Computed values

Q: What does RPBE//rev-vdW-DF2 give for SiHF₂(ads) → SiHF(ads) + F(ads) on the Mo(110) surface?
A: The activation barrier relative to the adsorbed reactant is 0.59 eV.

Task: estimate the r2SCAN+rVV10 result for the tetragonal P42/nmc phase of HfO₂ with Si on 6.25% of the cation sublattice and charge-uncompensated vacancies on 3.12% of the O sublattice (stress-free, one quasi-random Hf30Si2O62 cell).
Answer: mean Si charge state from Bader partitioning, positive for electron loss 3.31 e, mean Hf charge state from Bader partitioning, positive for electron loss 2.65 e and mean O charge state from Bader partitioning, positive for electron loss -1.39 e

Task: estimate the RPBE ΔSCF on r2SCAN+rVV10 geometries result for a surface Ni atom (bonded to 5 Si, and to Al of the adsorbate; 0.1 Å below the adsorbate-free surface's top heavy atom) beside reacted AlEt3 (split into C4H10Al (on Ni) and C2H5 (on Si)) on clean NiSi(010) (Pnma setting, b the shortest axis) (coverage 0.89 per nm²) (remark: its lab check passed, but had no case like this; the thin slab distorts; the surface is metastable, as it has a lower form; other products may be lower).
Answer: ΔEB(Ni 2p3/2) relative to the substrate line -0.53 eV

Task: estimate the DFT-LDA result for Mg-doped antipolar orthorhombic Pbca HfO₂ with 3.12% Mg on the cation sites and 1.56% charge-compensating O vacancies on the O sites (clamped to the polar phase's (111) plane at +3% biaxial strain, in its own lowest orientation, one quasi-random Hf31MgO63 cell) (remark: not checked against measurements).
Answer: shortest axis of the pseudocubic unit cell 5.028 Å, intermediate pseudocubic lattice constant 5.061 Å and largest pseudocubic lattice parameter 5.243 Å

Task: estimate the HSE06-D3(BJ)//r2SCAN+rVV10 result for the reaction N-H* + Mo(cht)(CO)3 → N-Mo(CO)3(cht·H)* (Mo(cht)(CO)3 = tricarbonyl(cycloheptatriene)molybdenum) on amorphous Si₃N₄ with 4.3 NH₂ and 4.3 NH per 100 Å² of surface (1.16 nm² cell) (remark: r2SCAN+rVV10 missed its lab check on barriers; a higher saddle may lie on the way; a lower path may exist; its edge-sharing tetrahedra may be unusually reactive; one patch of a glass that a learned potential made; the slab has a lower form).
Answer: energy barrier with respect to the adsorbed state 1.73 eV and ETS relative to the separated reactants 0.71 eV

Q: What does ωB97M(2)//PBE0-D3(BJ) give for the gas-phase reaction Te(NHMe)2 → TeH(NHMe) + HN=CH2 (remark: not checked against measurements)?
A: The ΔH(298 K) of reaction is 84.1 kJ/mol.

Task: estimate the r2SCAN+rVV10 result for monoclinic (P21/c) Hf0.5Zr0.5O2 with La on 6.25% of the cation sites and compensating vacancies on 1.56% of the O sites (stress-free, one quasi-random Hf15Zr15La2O63 cell) (remark: not checked against measurements).
Answer: energy difference from the polar Pca2_1 phase, E − E(Pca2_1) -11.5 meV per formula unit

Task: estimate the r2SCAN + one-dimensional multiphonon theory with HSE06 coupling result for Au(Ga) in GaN (net spin 3 μB at charge +1 and 2 μB at charge 0) (remark: from an extrapolated curve; such values missed their lab check badly, and real capture can be far faster).
Answer: hole-capture cross section of the 0 charge state at 300 K, direct multiphonon process 1.3e-14 cm²